1. Ir(111) with one fcc-bound O atom per four top-layer Ir atoms (2×2 periodicity), F atom (bonded to C) of intact adsorbed CF, areal coverage of 0.98 per square nanometer: r2SCAN+rVV10 (remark: at best metastable, as a reacted form is lower; a bond of the surface opens) interatomic distance between bonded F and C atoms 1.32 angstrom, height along the surface normal, measured from the adsorbate-free slab's topmost heavy atom 1.8 angstrom
2. clean Rh(111) surface, surface Rh atom (bonded to 9 Rh, and to O of the adsorbate; 0.1 Å above the adsorbate-free surface's top heavy atom; one of 3 alike) beside intact adsorbed Si(OEt)4, areal coverage of 1.01 per square nanometer: r2SCAN ΔSCF on r2SCAN+rVV10 geometries (remark: its lab check passed, but had no case like this) Rh 3d5/2 BE (vs. EF, one-point calibration to experiment) 306.89 eV, Rh 3d5/2 BE shift from the substrate signal -0.33 eV, ΔBE_initial(Rh 3d5/2) vs. substrate peak -0.36 eV, Rh 3d5/2 XPS shift due to final-state effects, measured from the substrate's own peak 0.03 eV
3. gaseous Nb(OMe)3, name: trimethoxoniobium: ωB97X-D3(BJ) Nb–O interatomic distance (central atom to ligand) 1.853 angstrom, θ(O–Nb–O) 120 degrees
4. amorphous In-Sn-O (In:Sn = 9:1): r²SCAN (remark: a learned potential made the glass; not checked against measurements) mean In–O bond length, d(In–O) 2.195 angstrom, mean Sn–O bond length, d(Sn–O) 2.083 angstrom, mean coordination number (CN) of In 5.67, mean coordination number (CN) of Sn 5.86, mean coordination number (CN) of O 3.67
5. wurtzite Al0.75Sc0.25N doped with Si (6.25% of cation sites), charge-compensated by cation vacancies (2.08% of cation sites), (0001) epitaxial film, -2% biaxial strain, alloy modeled by one Al32Sc12Si3N48 SQS: r2SCAN+rVV10 mean Born effective charge of aluminum at right angles to the c axis 2.61 e, average cc component of the Born effective charge tensor of Al 2.71 e, mean Born effective charge of scandium at right angles to the c axis 3.03 e, average cc component of the Born effective charge tensor of Sc 3.25 e, mean Born effective charge of silicon at right angles to the c axis 3.18 e, average cc component of the Born effective charge tensor of Si 3.38 e
6. H at the Ir(111)/TiN(111) coincidence interface with N-terminated TiN, one impurity atom per 1.02 nm², near-coincidence match of 16:13 surface cells, in-plane rotation 13.9°, misfit accommodated by straining TiN 0.8% and 0.8%: PBEsol (remark: not checked against measurements; an idealized interface, with no sites tried inside the TiN) segregation energy at the most stable site, relative to an interstitial site in bulk Ir (negative = favorable segregation) -1.09 eV
7. InMe3 adsorbed on Si(100)-(2×1), with one Cl on each dimer atom, 0.85 intact molecules per nm²: CCSD(T)-corrected RPA+rSE//r2SCAN+rVV10 (remark: not checked against measurements; at best metastable, as a reacted form is lower in r2SCAN+rVV10) adsorption energy (negative if bound) -0.40 eV
8. m-hafnium(IV) oxide, Ru atom occupying a Hf lattice site, charge 0, spin 1, about C1 symmetry, nucleus: O with 1 Ru at 1.95 Å and 2 Hf at 2.07 to 2.09 Å, 1.95 Å from the atom with the most spin: PBEsol on HSE06 geometries isotropic hyperfine interaction with the oxygen-17 nucleus -2.01 MHz, b(¹⁷O) in A∥ = a + 2b -4.84 MHz, e²qQ/h for ¹⁷O -4.37 MHz, Voronoi spin population of the atom 0.054 electrons